Within GGA-PBEsol, rhombohedral ScAl3O6 (R3) is found to have a formation energy per atom of -3.2 eV atom⁻¹.